Calculated properties

At the r²SCAN+rVV10 level, monoclinic Rb$_{2}$(SH)Br (space group No. 11) shows a calculated electronic band gap of 3.86 eV. According to HSE06, monoclinic Na$_{4}$Pd$_{3}$IrO$_{8}$ (space group No. 12) has a calculated electronic band gap of 1.19 eV. According to HSE06, trigonal K$_{3}$Ag$_{2}$VCl$_{9}$ (space group No. 164) has a calculated electronic band gap of 0.00 eV. According to r2SCAN, orthorhombic CaCoNb$_{2}$N$_{4}$ (space group No. 63) has a calculated electronic band gap of 0.00 eV. At the HSE06 level, MnCaLi2Cl6 (space group R3) shows a calculated electronic band gap of 5.81 eV. According to GW (G0W0 from r²SCAN), rhombohedral Sr$_{6}$CaSn(BO$_{3}$)$_{6}$ (space group No. 148) has a calculated electronic band gap of 7.07 eV. At the HSE06 level, Nb9O21(AsO4) (space group C2) shows a calculated electronic band gap of 3.73 eV. At the HSE06 level, orthorhombic Sc$_{2}$Se (space group No. 63) shows a calculated electronic band gap of 0.00 eV. According to HSE06, LiMoO2 (space group R-3m) has a calculated electronic band gap of 2.83 eV. At the HSE06 level, monoclinic PtIr$_{2}$Te$_{6}$ (space group No. 12) shows a calculated electronic band gap of 0.00 eV. At the HSE06 level, triclinic TlPdTc$_{2}$O$_{8}$ (space group No. 2) shows a calculated electronic band gap of 1.36 eV. At the HSE06 level, triclinic C$_{28}$H$_{24}$HgN$_{2}$O$_{2}$S$_{2}$ (space group No. 2) shows a calculated electronic band gap of 4.01 eV. According to HSE06, trigonal Y$_{2}$CH$_{2}$ (space group No. 164) has a calculated electronic band gap of 0.00 eV. According to r2SCAN, Zr3Ti2Zn3 (space group Immm) has a calculated electronic band gap of 0.00 eV. At the r²SCAN+rVV10 level, cubic Cs$_{4}$CaCd$_{3}$Cl$_{12}$ (space group No. 229) shows a calculated electronic band gap of 3.41 eV. In the lab, GeO2 (rutile, P42/mnm) shows a band gap of 4.68 eV. At the HSE06 level, orthorhombic GeO$_{2}$ (space group No. 70) shows a calculated electronic band gap of 5.36 eV.